Computed values

Si-doped wurtzite Al0.75Sc0.25N with Si on 6.25% of cation sites and charge-compensating vacancies on 2.08% of cation sites, (0001) film, -2% biaxial strain, one Al32Sc12Si3N48 SQS, single-domain by DFT (r2SCAN) (remark: not checked against measurements) -> second-order elastic constant C11 345 GPa, second-order elastic constant C12 162 GPa, second-order elastic constant C13 120 GPa, second-order elastic constant C33 292 GPa, second-order elastic constant C44 88 GPa
monoclinic HfO2(-111) hydroxylated to 2.3 bridged and 2.3 terminal OH groups/nm², C atom (in C6H6N; bonded to N and 2 C) of the adsorbed product of the step OH* + aniline → NHPh* + H2O, surface coverage 0.76 nm⁻² by HSE06 ΔSCF on r2SCAN+rVV10 geometries (remark: its lab check passed, but had no case like this; the product may have lower forms) -> carbon 1s ionisation energy referred to the adsorbate-free surface's vacuum level after calibration against a single measured line 290.54 eV
ZrN (space group Fm-3m), one Cl atom captured by the Zr monovacancy by DFT (r2SCAN) (remark: not checked against measurements; the small cell strains the interstitial, raising its energy) -> base-10 logarithm of the number of vacancies per host atom needed to bind half of the chlorine atoms at 100 °C -46.8, base-10 logarithm of the number of vacancies per host atom needed to bind half of the chlorine atoms at 400 °C -26.1, base-10 logarithm of the number of vacancies per host atom needed to bind half of the chlorine atoms at 800 °C -16.6
amorphous Si3N4 with 4.3 NH2 and 4.3 NH per nm², reaction N-H* + Ru(EtCp)(dmpd) → N-Ru(EtCp)* + Hdmpd (Ru(EtCp)(dmpd) = (2,4-dimethylpentadienyl)(ethylcyclopentadienyl)ruthenium) at a full inhibitor layer of butanal (bound by butanal → C4H8O*; 0.9 per nm²), 1.16 nm² cell by optB88-vdW//r2SCAN+rVV10 (remark: not checked against measurements; its edge-sharing tetrahedra may be unusually reactive; one patch of a glass that a learned potential made; the slab has a lower form) -> E(adsorbed products) − E(separated reactants) -0.69 eV, overall energy change of reaction from isolated reactants to isolated products 0.43 eV
Cl-segregated Rh(111)/wz-AlN(000-1) coincidence interface, N-terminated, solute replacing Rh, d = 3.2 Å from the interface plane, solute density 1/0.75 nm⁻², coincidence cell 4:3, twist 30°, ε(AlN) = -0.1%, -0.1% by DFT (r2SCAN) (remark: not checked against measurements; an idealized interface, with no sites tried inside the AlN) -> segregation energy from substitutional solution in bulk rhodium (negative when the solute is bound) -0.16 eV
NiAl (space group Pm-3m), (111) biaxial tension, equal in-plane strains, zero out-of-plane normal stress by DFT (r2SCAN) (remark: past the first instability in r2SCAN) -> strain energy at 22% biaxial strain 810.6 meV atom⁻¹, strain energy at 24% biaxial strain 913.5 meV atom⁻¹
gaseous NbO(NMe2)3 by PBE0-D3(BJ) -> Nb-O internuclear separation (center-ligand) 1.702 Å, Nb-N internuclear separation (center-ligand) 1.991 Å, intrinsic atomic orbital (IAO) charge of the central Nb atom 1.50 e, q_Bader(Nb), central atom 2.50 e
S substituting for Co at the coincidence interface of Si-terminated CoSi2(111) with N-terminated wurtzite AlN(000-1), solute replacing Co, d = 1.4 Å from the interface plane, solute density 1/1.10 nm⁻², coincidence cell 9:13, twist 13.9°, ε(AlN) = 0.7%, 0.7% by DFT (r2SCAN) (remark: not checked against measurements; an idealized interface, with no sites tried inside the AlN; the solute relaxes over 1 Å off that site) -> segregation energy E_seg (zero: solute substituting in bulk CoSi2, negative: bound) -0.80 eV